First-principles data

When the aqueous cleavage of the Si-O bond of Si(OH)3-OAs(OH)2 (a cluster model of arsenic-doped oxide) by two HF (3 further explicit waters, etchant at 1 mol/L, its parts already together, associative path) is calculated with LC-ωPBE-D3(BJ)/SMD//B3LYP-D4 (remark: this method missed its lab check; the change with temperature is unreliable), the log10 of the Eyring rate per bond in s⁻¹ (80 °C, 1 mol/L of preassociated etchant) is 2.7.
We ran transition-state theory with Eckart tunneling on r2SCAN-D4//ωB97X-D3(BJ) on the gas-phase reaction In(CH3)I2 + HI → InI3 + CH4 (remark: the same calculation in ωB97M-V missed its lab check on rates) and found that its log10 of the rate constant in cm³ molecule⁻¹ s⁻¹ (100 °C, high-pressure limit) is -18.4, its log10 of the rate constant in cm³ molecule⁻¹ s⁻¹ (200 °C, high-pressure limit) is -17.5, its log10 of the rate constant in cm³ molecule⁻¹ s⁻¹ (300 °C, high-pressure limit) is -16.8 and its log10 of the rate constant in cm³ molecule⁻¹ s⁻¹ (400 °C, high-pressure limit) is -16.4.
We ran RPBE on rescaled PBEsol geometries on the [1-210] step (for a miscut toward (10-10)) on the (10-11) surface of cobalt (P63/mmc, no. 194) ((30-32) vicinal slab, no reconstruction, step height 1 layer, terrace width 12.5 Å, short first interlayer spacing on the terrace, lowest-energy step-edge termination (PBEsol), minimum coordination number 8 at Co) (remark: the same calculation in r2SCAN+rVV10 missed its lab check; depends on the convention for the terraces' area, here their perpendicular projection) and found that its step formation energy per period is 67 meV and its step formation energy per length is 26.6 meV/Å.
We ran r2SCAN-D4//ωB97X-D3(BJ) on the product complex for the gas-phase ligand-exchange reaction ReCl5 + AlI3 → ReCl4I + AlClI2 (spin triplet) (remark: not checked against measurements; strong spin-orbit coupling is left out) and found that its enthalpy at 298 K relative to the separated reactants is -114.9 kJ/mol.
When the tin–indium complex (Sn_Hf–In_Hf) in monoclinic hafnium oxide (charge 0, spin 1/2, about C1 symmetry, nucleus: O with 3 Hf at 2.03 to 2.16 Å, 2.77 Å from the atom with the most spin) is calculated with hybrid DFT (HSE06) (remark: a lower, rearranged state exists), the net p spin on the atom (in its PAW sphere) is 0.046 electrons.
When an ordered monolayer of the phosphonic acid C12H11O3P (R-PO(OH)2 → RPO3H* + H*, R = biphenyl-4-yl, H* on a surface anion) on clean rutile TiO2(110) slab is calculated with optB88-vdW on rev-vdW-DF2 geometries (remark: not checked against measurements; sensitive to the slab's thickness; a small difference, which magnifies errors; at one density or more, protons moved, so the layer isn't quite the equation's product), the reaction energy per added molecule (on going from 2.61 to 3.49 per nm², negative if favourable) is -3.0 eV.
We ran PBEsol on HSE06 geometries on the silicon–chlorine complex (Si_Al–Cl_O) in α-alumina (charge -1, spin 1/2, about C1 symmetry, nucleus: Si with 3 O at 1.84 to 2.03 Å, part of the defect and with the most spin) and found that its net spin on the atom (in its Voronoi cell) is 0.520 electrons.
We ran transition-state theory on rev-vdW-DF2//r2SCAN+rVV10 on the reaction Si-H* + Ti(C5Me5)(OMe)3 → Si-Ti(C5Me5)(OMe)2* + MeOH (ligand exchange on a hydrogen-ended surface) on Si(100)-(2×1), with one H on each dimer atom (1.18 nm² cell) (remark: not checked against measurements; the products lie above the transition state; the saddle may be that of another motion) and found that its log10 of the rate constant of crossing the barrier in s⁻¹ (from the adsorbed state, 100 °C) is -3.7, its log10 of the rate constant of crossing the barrier in s⁻¹ (from the adsorbed state, 200 °C) is -0.2, its log10 of the rate constant of crossing the barrier in s⁻¹ (from the adsorbed state, 300 °C) is 2.1 and its log10 of the rate constant of crossing the barrier in s⁻¹ (from the adsorbed state, 400 °C) is 3.6.